DFT results

α-quartz silica (P3₂21), As(Si)-Hᵢ pair, M_tot = 0 μ_B at q = 0, M_tot = 1 μ_B at q = -1 | DD-r²SCAN (remark: it has rearranged away from the named sites; one charge is never the lowest (negative U); one vibration describes it poorly; from an extrapolated curve; such values missed their lab check) | Huang Rhys factor (charge -1, from the geometry of charge 0): 78